Relaxed structures from a DFT study of Se on N's site at the threading edge (a-type) dislocation in GaN (P63mc)

They can include metastable forms and reference structures, such as a clean host or a free molecule. Learned potentials proposed many of the starting structures, and made any amorphous part.

The defect in the perfect supercell (Ga336N335Se, charge +1), relaxed in r2SCAN:
672
Lattice="17.5099 -19.2996 0 20.6935 19.2996 0 0 0 10.3674" pbc="T T T"
Ga 17.51 -11.928 0.002
Ga 3.199 1.829 0.002
Ga 35.004 1.829 0.002
Ga 17.509 -17.81 0.12
Ga 15.616 -14.53 0.12
Ga 19.404 -14.529 0.12
N 20.709 -11.93 1.95
N 9.545 -9.187 1.949
N 25.476 -9.186 1.948
N 7.956 -6.433 1.948
N 11.138 -6.428 1.948
N 14.324 -6.429 1.949
N 17.51 -6.429 1.949
N 20.696 -6.429 1.948
N 23.882 -6.427 1.948
N 27.064 -6.431 1.947
N 30.245 -6.435 1.947
N 6.367 -3.678 1.949
N 9.55 -3.674 1.948
N 12.734 -3.674 1.948
N 15.918 -3.674 1.948
N 19.102 -3.674 1.947
N 22.287 -3.674 1.947
N 25.471 -3.673 1.947
N 28.653 -3.676 1.948
N 31.835 -3.68 1.948
N 7.961 -0.919 1.949
N 11.144 -0.918 1.948
N 14.327 -0.918 1.947
N 17.51 -0.918 1.947
N 20.694 -0.918 1.947
N 23.877 -0.918 1.947
N 27.06 -0.918 1.948
N 30.242 -0.92 1.949
N 9.555 1.839 1.948
N 12.737 1.838 1.947
N 15.919 1.838 1.946
N 19.102 1.838 1.946
N 22.284 1.838 1.946
N 25.466 1.838 1.947
N 28.648 1.838 1.948
N 11.15 4.596 1.948
N 14.33 4.595 1.947
N 17.511 4.594 1.946
N 20.692 4.594 1.946
N 23.873 4.594 1.947
N 27.053 4.596 1.948
N 30.231 4.598 1.95
N 33.406 4.6 1.95
N 19.102 7.349 1.946
N 22.283 7.35 1.947
N 9.558 7.355 1.948
N 12.739 7.352 1.947
N 15.92 7.35 1.946
N 25.465 7.351 1.947
N 28.646 7.354 1.948
N 11.147 10.11 1.947
N 14.327 10.106 1.947
N 17.51 10.105 1.947
N 20.692 10.104 1.947
N 23.875 10.105 1.947
N 27.057 10.108 1.948
N 15.917 12.859 1.948
N 19.101 12.858 1.948
N 22.285 12.858 1.948
N 25.469 12.86 1.948
N 17.506 15.61 1.95
N 17.51 -17.511 2.016
N 15.875 -14.679 2.015
N 19.145 -14.679 2.016
N 22.307 -14.699 1.95
N 11.132 -11.942 1.951
N 14.311 -11.93 1.95
N 17.51 -11.94 1.951
N 23.888 -11.941 1.951
N 12.725 -9.18 1.95
N 15.915 -9.184 1.952
N 19.105 -9.184 1.952
N 22.295 -9.179 1.95
N 1.598 -0.94 1.95
N 4.777 -0.924 1.952
N 33.425 -0.924 1.952
N 36.605 -0.941 1.95
N 3.189 1.835 1.951
N 6.373 1.839 1.952
N 31.83 1.838 1.952
N 35.014 1.835 1.951
N 7.973 4.599 1.95
N 20.693 15.611 1.951
N 23.88 15.611 1.95
Ga 14.277 -15.639 2.611
Ga 17.51 -15.623 2.564
Ga 20.743 -15.638 2.611
Ga 12.719 -12.857 2.592
Ga 22.302 -12.856 2.592
Ga 15.907 -12.816 2.611
Ga 19.113 -12.815 2.611
Ga 11.134 -10.101 2.589
Ga 14.315 -10.087 2.593
Ga 17.51 -10.09 2.591
Ga 20.705 -10.087 2.593
Ga 23.887 -10.1 2.589
Ga 27.067 -10.106 2.587
Ga 28.654 -7.352 2.586
Ga 9.548 -7.349 2.587
Ga 12.73 -7.34 2.589
Ga 15.917 -7.34 2.589
Ga 19.104 -7.34 2.589
Ga 22.291 -7.339 2.588
Ga 25.473 -7.347 2.587
Ga 4.781 -4.606 2.589
Ga 7.961 -4.596 2.587
Ga 11.142 -4.59 2.587
Ga 14.327 -4.589 2.587
Ga 17.511 -4.588 2.587
Ga 20.695 -4.588 2.587
Ga 23.879 -4.589 2.587
Ga 27.061 -4.594 2.586
Ga 30.241 -4.599 2.587
Ga 3.196 -1.858 2.593
Ga 35.007 -1.859 2.593
Ga 6.375 -1.844 2.589
Ga 9.555 -1.838 2.588
Ga 12.737 -1.836 2.587
Ga 15.92 -1.835 2.586
Ga 19.102 -1.835 2.586
Ga 22.285 -1.835 2.586
Ga 25.467 -1.836 2.586
Ga 28.648 -1.84 2.587
Ga 31.828 -1.845 2.589
Ga 1.629 0.884 2.611
Ga 4.791 0.911 2.591
Ga 7.97 0.917 2.589
Ga 11.149 0.919 2.587
Ga 14.33 0.92 2.586
Ga 17.511 0.92 2.586
Ga 20.693 0.92 2.585
Ga 23.874 0.919 2.586
Ga 27.055 0.918 2.587
Ga 30.234 0.915 2.589
Ga 33.412 0.91 2.591
Ga 36.573 0.884 2.611
Ga 6.392 3.676 2.593
Ga 9.565 3.676 2.588
Ga 12.742 3.676 2.587
Ga 15.921 3.675 2.586
Ga 19.102 3.675 2.585
Ga 22.282 3.675 2.586
Ga 25.462 3.675 2.586
Ga 28.639 3.675 2.588
Ga 31.812 3.675 2.593
Ga 7.972 6.438 2.589
Ga 11.15 6.434 2.587
Ga 14.33 6.432 2.586
Ga 17.511 6.43 2.586
Ga 20.692 6.43 2.586
Ga 23.873 6.431 2.586
Ga 27.053 6.433 2.587
Ga 30.232 6.436 2.589
Ga 12.737 9.189 2.586
Ga 15.918 9.186 2.586
Ga 19.101 9.185 2.586
Ga 22.283 9.185 2.586
Ga 25.466 9.187 2.587
Ga 28.647 9.191 2.587
Ga 14.324 11.942 2.587
Ga 17.508 11.939 2.587
Ga 20.692 11.938 2.587
Ga 23.877 11.94 2.587
Ga 27.061 11.944 2.587
Ga 15.911 14.693 2.588
Ga 19.099 14.691 2.589
Ga 22.287 14.691 2.589
Ga 20.693 17.443 2.592
N 14.295 -15.635 4.546
N 17.51 -15.623 4.536
N 20.725 -15.634 4.546
N 12.729 -12.863 4.544
N 22.291 -12.862 4.544
N 15.913 -12.833 4.546
N 19.108 -12.833 4.546
N 11.139 -10.106 4.542
N 14.321 -10.097 4.545
N 17.51 -10.101 4.545
N 20.7 -10.097 4.545
N 23.882 -10.105 4.541
N 27.064 -10.108 4.54
N 9.55 -7.35 4.54
N 28.653 -7.352 4.539
N 12.732 -7.344 4.541
N 15.918 -7.346 4.541
N 19.103 -7.346 4.541
N 22.289 -7.344 4.54
N 25.471 -7.349 4.54
N 4.779 -4.601 4.541
N 7.96 -4.595 4.54
N 11.143 -4.591 4.54
N 14.327 -4.591 4.54
N 17.51 -4.591 4.54
N 20.694 -4.591 4.539
N 23.878 -4.591 4.539
N 27.06 -4.594 4.539
N 30.242 -4.597 4.54
N 3.191 -1.849 4.545
N 6.371 -1.84 4.542
N 9.553 -1.837 4.54
N 12.736 -1.836 4.539
N 15.919 -1.836 4.539
N 19.102 -1.836 4.539
N 22.285 -1.836 4.539
N 25.468 -1.837 4.539
N 28.65 -1.839 4.54
N 31.832 -1.842 4.541
N 35.012 -1.849 4.545
N 1.617 0.898 4.546
N 4.782 0.916 4.545
N 7.964 0.918 4.542
N 11.146 0.919 4.54
N 14.328 0.919 4.539
N 17.511 0.919 4.538
N 20.693 0.919 4.538
N 23.875 0.919 4.538
N 27.057 0.919 4.539
N 30.239 0.917 4.541
N 33.421 0.915 4.545
N 36.586 0.898 4.546
N 6.381 3.676 4.545
N 9.559 3.675 4.54
N 12.739 3.675 4.539
N 15.92 3.675 4.538
N 19.102 3.675 4.538
N 22.283 3.675 4.538
N 25.464 3.675 4.539
N 28.644 3.675 4.54
N 31.823 3.675 4.545
N 7.965 6.435 4.541
N 11.146 6.433 4.539
N 14.328 6.432 4.538
N 17.51 6.431 4.538
N 20.693 6.431 4.538
N 23.875 6.432 4.539
N 27.057 6.433 4.54
N 30.239 6.434 4.541
N 12.735 9.189 4.539
N 15.918 9.188 4.539
N 19.101 9.187 4.539
N 22.284 9.187 4.539
N 25.467 9.188 4.539
N 28.65 9.19 4.54
N 14.324 11.944 4.539
N 17.509 11.943 4.539
N 20.693 11.943 4.54
N 23.877 11.943 4.54
N 27.062 11.945 4.54
N 15.913 14.697 4.54
N 19.1 14.698 4.541
N 22.286 14.698 4.541
N 20.693 17.455 4.544
Ga 17.51 -17.511 5.109
Ga 15.875 -14.679 5.109
Ga 19.145 -14.679 5.109
Ga 22.312 -14.697 5.187
Ga 11.13 -11.941 5.181
Ga 14.308 -11.927 5.187
Ga 17.51 -11.928 5.194
Ga 20.713 -11.927 5.187
Ga 23.89 -11.94 5.18
Ga 9.544 -9.186 5.179
Ga 12.724 -9.178 5.18
Ga 15.915 -9.178 5.182
Ga 19.105 -9.178 5.182
Ga 22.296 -9.177 5.18
Ga 25.477 -9.185 5.179
Ga 7.957 -6.433 5.179
Ga 11.139 -6.427 5.179
Ga 14.324 -6.426 5.18
Ga 17.511 -6.425 5.179
Ga 20.697 -6.425 5.179
Ga 23.882 -6.426 5.179
Ga 27.064 -6.431 5.178
Ga 30.244 -6.436 5.178
Ga 6.37 -3.68 5.18
Ga 9.552 -3.675 5.179
Ga 12.735 -3.672 5.178
Ga 15.919 -3.671 5.178
Ga 19.103 -3.671 5.178
Ga 22.287 -3.672 5.178
Ga 25.47 -3.673 5.178
Ga 28.651 -3.677 5.178
Ga 31.832 -3.682 5.179
Ga 1.599 -0.945 5.187
Ga 4.783 -0.926 5.182
Ga 7.964 -0.921 5.18
Ga 11.146 -0.918 5.178
Ga 14.328 -0.917 5.178
Ga 17.511 -0.917 5.178
Ga 20.694 -0.917 5.177
Ga 23.876 -0.918 5.178
Ga 27.058 -0.919 5.178
Ga 30.239 -0.922 5.179
Ga 33.42 -0.928 5.182
Ga 36.604 -0.945 5.187
Ga 3.199 1.83 5.194
Ga 6.379 1.836 5.182
Ga 9.559 1.838 5.179
Ga 12.739 1.838 5.178
Ga 15.92 1.838 5.177
Ga 19.102 1.838 5.177
Ga 22.283 1.838 5.177
Ga 25.464 1.838 5.178
Ga 28.645 1.837 5.179
Ga 31.825 1.835 5.182
Ga 35.004 1.829 5.194
Ga 7.976 4.598 5.18
Ga 11.152 4.596 5.178
Ga 14.331 4.595 5.178
Ga 17.511 4.594 5.177
Ga 20.692 4.593 5.177
Ga 23.872 4.594 5.178
Ga 27.051 4.595 5.178
Ga 30.228 4.597 5.18
Ga 33.402 4.602 5.187
Ga 15.92 7.35 5.177
Ga 19.101 7.349 5.177
Ga 22.283 7.349 5.178
Ga 9.56 7.355 5.179
Ga 12.739 7.352 5.178
Ga 25.464 7.35 5.178
Ga 28.644 7.354 5.179
Ga 11.147 10.11 5.178
Ga 14.327 10.105 5.178
Ga 17.51 10.104 5.178
Ga 20.692 10.103 5.178
Ga 23.875 10.104 5.178
Ga 27.057 10.107 5.179
Ga 15.916 12.858 5.178
Ga 19.1 12.856 5.179
Ga 22.285 12.857 5.179
Ga 25.469 12.859 5.179
Ga 17.504 15.607 5.18
Ga 20.693 15.609 5.18
Ga 23.881 15.608 5.18
N 17.51 -17.511 7.061
N 15.875 -14.679 7.061
N 19.145 -14.679 7.061
N 22.301 -14.698 7.139
N 11.133 -11.942 7.134
N 14.314 -11.936 7.139
N 20.706 -11.936 7.139
N 23.887 -11.941 7.134
N 9.545 -9.187 7.132
N 12.726 -9.182 7.132
N 15.918 -9.186 7.135
N 19.102 -9.186 7.135
N 22.294 -9.181 7.132
N 25.475 -9.186 7.132
N 7.956 -6.432 7.132
N 11.138 -6.428 7.131
N 14.325 -6.43 7.133
N 17.51 -6.43 7.132
N 20.695 -6.43 7.132
N 23.882 -6.428 7.131
N 27.064 -6.431 7.131
N 30.246 -6.434 7.131
N 6.367 -3.677 7.133
N 9.55 -3.674 7.132
N 12.734 -3.674 7.131
N 15.918 -3.674 7.131
N 19.102 -3.674 7.131
N 22.286 -3.674 7.131
N 25.471 -3.674 7.131
N 28.653 -3.676 7.131
N 31.835 -3.679 7.132
N 1.594 -0.935 7.139
N 4.777 -0.92 7.135
N 7.96 -0.919 7.133
N 11.144 -0.918 7.131
N 14.327 -0.918 7.131
N 17.511 -0.918 7.13
N 20.694 -0.918 7.13
N 23.877 -0.918 7.13
N 27.06 -0.918 7.131
N 30.243 -0.92 7.132
N 33.426 -0.921 7.135
N 36.608 -0.935 7.139
N 6.37 1.838 7.135
N 9.554 1.838 7.132
N 12.737 1.838 7.131
N 15.919 1.838 7.13
N 19.102 1.838 7.13
N 22.284 1.838 7.13
N 25.467 1.838 7.131
N 28.65 1.838 7.132
N 31.833 1.837 7.135
N 7.971 4.598 7.132
N 11.15 4.596 7.131
N 14.33 4.595 7.13
N 17.511 4.594 7.13
N 20.692 4.594 7.13
N 23.873 4.594 7.13
N 27.054 4.595 7.131
N 30.233 4.598 7.132
N 33.413 4.601 7.139
N 19.101 7.349 7.13
N 22.283 7.35 7.13
N 9.558 7.355 7.132
N 12.738 7.352 7.13
N 15.92 7.35 7.13
N 25.465 7.351 7.131
N 28.646 7.353 7.132
N 11.146 10.11 7.131
N 14.327 10.106 7.13
N 17.51 10.105 7.13
N 20.693 10.104 7.131
N 23.875 10.105 7.131
N 27.057 10.108 7.131
N 15.917 12.86 7.131
N 19.101 12.859 7.132
N 22.285 12.859 7.132
N 25.468 12.861 7.131
N 17.507 15.612 7.132
N 20.693 15.612 7.133
N 23.879 15.612 7.132
N 17.51 -11.948 7.15
N 3.182 1.84 7.15
N 35.021 1.839 7.15
Ga 17.51 -15.623 7.365
Ga 14.308 -15.617 7.763
Ga 20.712 -15.616 7.763
Ga 12.718 -12.857 7.774
Ga 15.904 -12.853 7.763
Ga 19.117 -12.853 7.763
Ga 22.302 -12.856 7.774
Ga 11.134 -10.101 7.771
Ga 14.317 -10.09 7.769
Ga 17.51 -10.096 7.777
Ga 20.703 -10.089 7.769
Ga 23.886 -10.1 7.771
Ga 27.067 -10.106 7.77
Ga 28.654 -7.352 7.77
Ga 9.548 -7.348 7.771
Ga 12.73 -7.341 7.771
Ga 15.918 -7.342 7.772
Ga 19.103 -7.342 7.772
Ga 22.291 -7.34 7.77
Ga 25.473 -7.347 7.77
Ga 4.78 -4.605 7.771
Ga 7.961 -4.596 7.771
Ga 11.142 -4.59 7.77
Ga 14.327 -4.589 7.77
Ga 17.511 -4.588 7.77
Ga 20.695 -4.589 7.77
Ga 23.879 -4.589 7.77
Ga 27.061 -4.594 7.77
Ga 30.241 -4.598 7.77
Ga 3.195 -1.855 7.769
Ga 35.008 -1.856 7.769
Ga 6.374 -1.842 7.772
Ga 9.555 -1.838 7.771
Ga 12.737 -1.836 7.77
Ga 15.92 -1.835 7.77
Ga 19.102 -1.835 7.769
Ga 22.285 -1.835 7.769
Ga 25.467 -1.836 7.77
Ga 28.648 -1.84 7.77
Ga 31.829 -1.844 7.772
Ga 1.595 0.9 7.763
Ga 4.786 0.914 7.777
Ga 7.968 0.917 7.772
Ga 11.148 0.919 7.77
Ga 14.33 0.92 7.769
Ga 17.511 0.92 7.769
Ga 20.693 0.92 7.769
Ga 23.874 0.919 7.769
Ga 27.055 0.918 7.77
Ga 30.236 0.916 7.772
Ga 33.417 0.913 7.777
Ga 36.608 0.9 7.763
Ga 6.389 3.676 7.769
Ga 9.564 3.676 7.77
Ga 12.742 3.676 7.769
Ga 15.921 3.675 7.769
Ga 19.102 3.675 7.769
Ga 22.282 3.675 7.769
Ga 25.462 3.675 7.769
Ga 28.64 3.675 7.77
Ga 31.815 3.674 7.769
Ga 7.971 6.437 7.771
Ga 11.15 6.434 7.77
Ga 14.33 6.432 7.769
Ga 17.511 6.43 7.769
Ga 20.692 6.43 7.769
Ga 23.873 6.431 7.769
Ga 27.053 6.433 7.77
Ga 30.233 6.436 7.771
Ga 12.737 9.189 7.769
Ga 15.918 9.186 7.769
Ga 19.101 9.185 7.769
Ga 22.283 9.185 7.769
Ga 25.466 9.187 7.77
Ga 28.647 9.191 7.77
Ga 14.325 11.942 7.77
Ga 17.508 11.939 7.77
Ga 20.692 11.939 7.77
Ga 23.877 11.94 7.77
Ga 27.061 11.944 7.77
Ga 15.912 14.693 7.77
Ga 19.098 14.691 7.771
Ga 22.287 14.692 7.771
Ga 20.693 17.442 7.774
N 14.244 -15.618 9.728
Se 17.51 -15.623 9.701
N 20.776 -15.617 9.728
N 12.716 -12.855 9.73
N 22.305 -12.854 9.73
N 15.872 -12.797 9.728
N 19.148 -12.797 9.728
N 11.135 -10.1 9.725
N 14.31 -10.066 9.722
N 17.51 -10.099 9.73
N 20.71 -10.066 9.722
N 23.885 -10.099 9.725
N 27.066 -10.107 9.723
N 28.653 -7.352 9.723
N 9.549 -7.348 9.724
N 12.728 -7.335 9.723
N 15.919 -7.342 9.725
N 19.102 -7.342 9.725
N 22.293 -7.334 9.723
N 25.472 -7.347 9.723
N 4.786 -4.609 9.723
N 7.962 -4.595 9.724
N 11.142 -4.588 9.723
N 14.327 -4.589 9.723
N 17.51 -4.589 9.723
N 20.694 -4.589 9.723
N 23.879 -4.587 9.722
N 27.06 -4.594 9.723
N 30.241 -4.598 9.723
N 3.212 -1.873 9.722
N 34.991 -1.874 9.722
N 6.375 -1.842 9.725
N 9.555 -1.837 9.723
N 12.737 -1.836 9.723
N 15.919 -1.835 9.722
N 19.102 -1.835 9.722
N 22.285 -1.835 9.722
N 25.468 -1.836 9.722
N 28.648 -1.84 9.723
N 31.828 -1.843 9.725
N 1.628 0.845 9.728
N 36.575 0.844 9.728
N 4.784 0.915 9.73
N 7.967 0.916 9.725
N 11.148 0.918 9.723
N 14.329 0.919 9.722
N 17.511 0.919 9.722
N 20.693 0.919 9.722
N 23.874 0.919 9.722
N 27.056 0.918 9.723
N 30.236 0.915 9.725
N 33.419 0.914 9.73
N 6.412 3.67 9.722
N 9.57 3.674 9.723
N 12.743 3.675 9.722
N 15.921 3.675 9.722
N 19.102 3.675 9.722
N 22.282 3.675 9.722
N 25.461 3.675 9.722
N 28.634 3.673 9.723
N 31.792 3.669 9.721
N 7.971 6.436 9.725
N 11.149 6.433 9.723
N 14.329 6.431 9.722
N 17.51 6.431 9.722
N 20.692 6.431 9.722
N 23.874 6.431 9.722
N 27.054 6.432 9.723
N 30.233 6.434 9.725
N 12.736 9.188 9.722
N 15.918 9.187 9.722
N 19.101 9.186 9.722
N 22.284 9.186 9.722
N 25.467 9.188 9.723
N 28.649 9.191 9.723
N 14.322 11.941 9.722
N 17.507 11.94 9.723
N 20.693 11.94 9.723
N 23.878 11.941 9.723
N 27.063 11.943 9.723
N 15.907 14.689 9.723
N 19.097 14.692 9.725
N 22.289 14.692 9.725
N 20.693 17.439 9.73
Ga 22.372 -14.694 10.365
Ga 11.118 -11.934 10.366
Ga 14.275 -11.876 10.365
Ga 20.746 -11.876 10.365
Ga 23.902 -11.932 10.366
Ga 9.541 -9.184 10.363
Ga 12.715 -9.162 10.365
Ga 15.916 -9.172 10.366
Ga 19.105 -9.171 10.366
Ga 22.306 -9.161 10.365
Ga 25.48 -9.182 10.363
Ga 7.957 -6.433 10.362
Ga 11.136 -6.422 10.363
Ga 14.324 -6.423 10.363
Ga 17.511 -6.421 10.363
Ga 20.697 -6.422 10.363
Ga 23.885 -6.421 10.362
Ga 27.064 -6.43 10.362
Ga 30.244 -6.436 10.362
Ga 6.372 -3.682 10.363
Ga 9.552 -3.674 10.363
Ga 12.735 -3.671 10.362
Ga 15.919 -3.67 10.362
Ga 19.103 -3.67 10.362
Ga 22.287 -3.671 10.362
Ga 25.47 -3.672 10.362
Ga 28.65 -3.677 10.362
Ga 31.83 -3.684 10.363
Ga 1.626 -0.999 10.365
Ga 36.576 -0.999 10.365
Ga 4.788 -0.929 10.366
Ga 7.967 -0.922 10.364
Ga 11.147 -0.918 10.362
Ga 14.329 -0.917 10.361
Ga 17.511 -0.916 10.361
Ga 20.694 -0.916 10.361
Ga 23.875 -0.917 10.361
Ga 27.057 -0.919 10.362
Ga 30.236 -0.924 10.363
Ga 33.414 -0.931 10.366
Ga 6.384 1.833 10.366
Ga 9.561 1.837 10.363
Ga 12.741 1.838 10.362
Ga 15.921 1.838 10.361
Ga 19.102 1.838 10.361
Ga 22.283 1.838 10.361
Ga 25.463 1.838 10.361
Ga 28.642 1.836 10.363
Ga 31.819 1.832 10.366
Ga 7.994 4.599 10.365
Ga 11.158 4.596 10.362
Ga 14.333 4.594 10.361
Ga 17.512 4.594 10.361
Ga 20.691 4.593 10.361
Ga 23.87 4.594 10.361
Ga 27.045 4.595 10.362
Ga 30.21 4.598 10.365
Ga 33.341 4.604 10.365
Ga 15.92 7.349 10.361
Ga 19.101 7.348 10.361
Ga 22.282 7.348 10.361
Ga 9.564 7.357 10.363
Ga 12.741 7.352 10.362
Ga 25.462 7.35 10.362
Ga 28.64 7.355 10.363
Ga 11.148 10.111 10.362
Ga 14.327 10.104 10.362
Ga 17.509 10.102 10.362
Ga 20.692 10.101 10.362
Ga 23.875 10.103 10.362
Ga 27.056 10.106 10.362
Ga 15.913 12.852 10.362
Ga 19.099 12.851 10.363
Ga 22.285 12.852 10.363
Ga 25.472 12.854 10.363
Ga 17.496 15.591 10.365
Ga 20.693 15.594 10.366
Ga 23.89 15.592 10.365
